With scalar-relativistic Hartree-Fock, we obtain for an isolated Ti⁰–V⁰ atom pair (pair energy minus the sum of the isolated-atom energies, lowest state found) (remark: not checked against measurements) an interatomic potential at 0.2 Å of 9592.2 eV, an interatomic potential at 0.25 Å of 5984.1 eV, an interatomic potential at 0.3 Å of 3881.3 eV, an interatomic potential at 0.35 Å of 2597.9 eV, an interatomic potential at 0.4 Å of 1806.9 eV and an interatomic potential at 0.45 Å of 1305.6 eV.
Calculations on an isolated pair of neutral Li and Ga atoms (lowest electronic state found, relative to the separate atoms) with scalar-relativistic r2SCAN (remark: not checked against measurements) yield an interatomic potential at 0.7 Å of 75.43 eV, an interatomic potential at 0.8 Å of 46.35 eV, an interatomic potential at 0.9 Å of 29.61 eV, an interatomic potential at 1 Å of 19.65 eV, an interatomic potential at 1.1 Å of 13.43 eV and an interatomic potential at 1.2 Å of 9.328 eV.
With scalar-relativistic MP2, we obtain for an isolated F⁰–Tl⁰ atom pair (pair energy minus the sum of the isolated-atom energies, lowest state found) (remark: not checked against measurements; lacks spin-orbit coupling, which matters here) an interatomic potential at 0.9 Å of 137.5 eV, an interatomic potential at 1 Å of 86.35 eV, an interatomic potential at 1.1 Å of 53.44 eV, an interatomic potential at 1.2 Å of 31.46 eV, an interatomic potential at 1.3 Å of 17.17 eV and an interatomic potential at 1.4 Å of 8.096 eV.
With scalar-relativistic r2SCAN, we obtain for an isolated Ge⁰–Ba⁰ atom pair (pair energy minus the sum of the isolated-atom energies, lowest state found) (remark: not checked against measurements) an interatomic potential at 1.3 Å of 62.11 eV, an interatomic potential at 1.4 Å of 41.95 eV, an interatomic potential at 1.5 Å of 28.06 eV, an interatomic potential at 1.6 Å of 18.50 eV, an interatomic potential at 1.8 Å of 7.431 eV and an interatomic potential at 2 Å of 2.277 eV.